[PBE+D3(BJ)] ReSSe in R3m, no. 160: ρ_calc = 9.225 g/cm^3, average nearest-neighbor distance ⟨dNN⟩ = 2.435 Å, lattice parameter a = 3.131 Å, lattice parameter c = 18.91 Å, avg. NN distance at the Re site (6 neighbors) = 2.472 Å
[PBE+D3(BJ)] TaO2 in R3m: ρ_calc = 9.479 g/cm^3, average nearest-neighbor distance ⟨dNN⟩ = 2.082 Å, lattice parameter a = 2.969 Å, lattice parameter c = 14.66 Å, avg. NN distance at the O site (3 neighbors) = 2.082 Å [experimental value: TaO2 (phase not stated): density 10 g/cm³ (tetragonal)]
[DFT-PBE] InAlO3 in R3: ρ_calc = 5.627 g/cm^3, average nearest-neighbor distance ⟨dNN⟩ = 1.974 Å, lattice parameter a = 5.305 Å, lattice parameter c = 13.79 Å
[DFT-PBEsol] Mg2Pb2TeSe3 in R3m, no. 160: ρ_calc = 5.083 g/cm^3, average nearest-neighbor distance ⟨dNN⟩ = 2.696 Å, lattice parameter a = 4.423 Å, lattice parameter c = 47.88 Å, avg. NN distance at the Pb site (4 neighbors) = 2.961 Å
[DFT-PBEsol] MnCoPt6 in R-3m, no. 166: ρ_calc = 18.32 g/cm^3, average nearest-neighbor distance ⟨dNN⟩ = 2.643 Å, lattice parameter a = 4.354 Å, lattice parameter c = 21.28 Å, avg. NN distance at the Pt site (8 neighbors) = 2.664 Å
[DFT-PBEsol] Cr3SiP in P-421m, no. 113: ρ_calc = 5.443 g/cm^3, average nearest-neighbor distance ⟨dNN⟩ = 2.253 Å, lattice parameter a = 5.333 Å, lattice parameter c = 4.614 Å, avg. NN distance at the Si site (14 neighbors) = 2.815 Å
[DFT (r2SCAN)] HfSiO4 in Ima2, no. 46: ρ_calc = 3.012 g/cm^3, average nearest-neighbor distance ⟨dNN⟩ = 1.715 Å, lattice parameter a = 5.539 Å, b = 10.03 Å, lattice parameter c = 10.74 Å, avg. NN distance at the Hf site (4 neighbors) = 1.922 Å [experimental value: HfSiO4 (hafnon, zircon type, I41/amd): density 7 g/cm³]
[DFT-PBEsol] CuRhAl2 in P4/mmm, no. 123: ρ_calc = 7.003 g/cm^3, average nearest-neighbor distance ⟨dNN⟩ = 2.570 Å, lattice parameter a = 4.207 Å, lattice parameter c = 2.953 Å, avg. NN distance at the Cu site (8 neighbors) = 2.570 Å
[DFT-PBEsol] Ge3C in P-4m2, no. 115: ρ_calc = 5.654 g/cm^3, average nearest-neighbor distance ⟨dNN⟩ = 2.191 Å, lattice parameter a = 3.622 Å, lattice parameter c = 10.29 Å, avg. NN distance at the C site (4 neighbors) = 2.090 Å
[DFT-PBEsol] Mg5Hg in P2/m: ρ_calc = 4.105 g/cm^3, average nearest-neighbor distance ⟨dNN⟩ = 2.999 Å, lattice parameter a = 5.333 Å, b = 3.213 Å, lattice parameter c = 15.22 Å, β (conventional cell) = 92.47 deg
[DFT-PBEsol] MgZnO2 in P3m1: ρ_calc = 5.292 g/cm^3, average nearest-neighbor distance ⟨dNN⟩ = 2.112 Å, lattice parameter a = 3.004 Å, lattice parameter c = 14.66 Å
[DFT-PBEsol] CuAu-ordered Ga2PAs: ρ_calc = 4.775 g/cm^3, average nearest-neighbor distance ⟨dNN⟩ = 2.388 Å, lattice parameter a = 3.923 Å, lattice parameter c = 5.545 Å, avg. NN distance at the Ga site (4 neighbors) = 2.402 Å
[DFT-PBEsol] Na2MgF4 in I4/mmm: ρ_calc = 2.764 g/cm^3, average nearest-neighbor distance ⟨dNN⟩ = 2.015 Å, lattice parameter a = 3.861 Å, lattice parameter c = 11.79 Å, avg. NN distance at the Na site (9 neighbors) = 2.616 Å
[PBE+D3(BJ)] SbVSe4 in P-6m2: ρ_calc = 6.072 g/cm^3, average nearest-neighbor distance ⟨dNN⟩ = 2.653 Å, lattice parameter a = 3.465 Å, lattice parameter c = 12.85 Å, avg. NN distance at the Se site (3 neighbors) = 2.653 Å
[PBE+D3(BJ)] SnMoS3Se in P3m1, no. 156: ρ_calc = 5.372 g/cm^3, average nearest-neighbor distance ⟨dNN⟩ = 2.528 Å, lattice parameter a = 3.372 Å, avg. NN distance at the Sn site (6 neighbors) = 2.630 Å
[DFT-PBE] CaZnPt2F12 in P-1, no. 2: ρ_calc = 5.182 g/cm^3, average nearest-neighbor distance ⟨dNN⟩ = 1.984 Å, lattice parameter a = 5.261 Å, b = 5.614 Å, lattice parameter c = 9.306 Å, avg. NN distance at the Ca site (6 neighbors) = 2.274 Å